crystal & case & functional & remark & fraction of the surface covered by the molecules' van der Waals spheres & diameter of the widest opening [Å] & mean height of the molecules' top atoms above the surface [Å] \\
\hline
amorphous InGaZnO4 with 6.9 OH/nm² & inhibitor layer of butanethiol (bound by BuSH + OH* → C4H9S* + H2O), 1.16 nm² surface unit cell, packing density 0.9 molecules/nm² & r2SCAN+rVV10 & one patch of a glass that a learned potential made; the slab has a lower form & 0.29 & 7.3 & 2.5 \\
amorphous Al2O3 with 7.2 OH/nm² & inhibitor layer of 1,2-ethanedithiol (bound by ethanedithiol + OH* → C2H5S2* + H2O), 1.11 nm² surface unit cell, packing density 0.9 molecules/nm² & r2SCAN+rVV10 & one patch of a glass that a learned potential made; the slab has a lower form & 0.28 & 7.8 & 2.9 \\
bare W(110) & inhibitor layer of trimethoxy(propyl)silane (bound by Si(nPr)(OMe)3 → SiC5H13O2* + CH2O* + ½ H2), 1.48 nm² cell, 0.7 molecules per nm² & r2SCAN+rVV10 & - & 0.41 & 6.6 & 4.9 \\
bare amorphous HfO2 & inhibitor layer of aniline (bound by aniline → C6H6N* + H*), 1.19 nm² cell, 0.8 molecules per nm² & r2SCAN+rVV10 & one patch of a glass that a learned potential made & 0.28 & 8.8 & 4.2 \\
amorphous WO3 with 4.1 OH per nm² (a model of tungsten's native oxide) & inhibitor layer of bis(dimethylamino)dimethylsilane (bound by SiMe2(NMe2)2 + 2 H* → SiC4H13N* + C2H7N), 1.46 nm² cell, 0.7 molecules per nm² & r2SCAN+rVV10 & one patch of a glass that a learned potential made; the first product reacted further & 0.27 & 8.2 & 3.1 \\
Ru(0001) (clean surface) & inhibitor layer of phenylphosphonic acid (bound by PhPO3H2 → PC6H6O3* + ½ H2), 1.57 nm² surface unit cell, packing density 0.6 molecules/nm² & r2SCAN+rVV10 & - & 0.30 & 7.9 & 4.6 \\
bare Mo(110) & inhibitor layer of CF3C2H4SH (bound by CF3C2H4SH → C3H4SF3* + ½ H2), 1.54 nm² cell, 0.7 molecules per nm² & r2SCAN+rVV10 & its electronic state is in doubt & 0.18 & 9.1 & 5.1 \\
clean (100) surface of TiN & inhibitor layer of acetic acid (bound by AcOH → C2H3O2* + ½ H2), 1.78 nm² surface unit cell, packing density 0.6 molecules/nm² & r2SCAN+rVV10 & - & 0.09 & 13.8 & 4.5 \\
a-Si3N4 surface bearing 4.3 NH2 groups and 4.3 NH groups per nm² & full inhibitor layer of butanal (bound by butanal → C4H8O*, opening a bond of the surface), 1.16 nm² surface unit cell, packing density 0.9 molecules/nm² & r2SCAN+rVV10 & one more molecule would fit; one patch of a glass that a learned potential made; the slab has a lower form; this layer may not form & 0.18 & 9.6 & 5.4 \\
silicon (100) surface, 2×1 dimer reconstruction, with one hydrogen atom on each dimer atom & inhibitor layer of 3-hexyne (bound by hexyne + H* → C6H11*), 1.18 nm² surface unit cell, packing density 0.8 molecules/nm² & r2SCAN+rVV10 & this layer may not form & 0.28 & 7.8 & 4.7 \\
amorphous SiO2 with 4.1 OH/nm² & inhibitor layer of octylphosphonic acid (bound by OctPO3H2 + OH* → PC8H18O3* + H2O), 1.45 nm² surface unit cell, packing density 0.7 molecules/nm² & r2SCAN+rVV10 & one patch of a glass that a learned potential made; the slab has a lower form & 0.42 & 6.7 & 3.4 \\
clean (110) surface of NiAl & inhibitor layer of aniline (bound by aniline → C6H6N* + ½ H2), 0.92 nm² surface unit cell, packing density 1.1 molecules/nm² & r2SCAN+rVV10 & - & 0.37 & 5.4 & 4.9 \\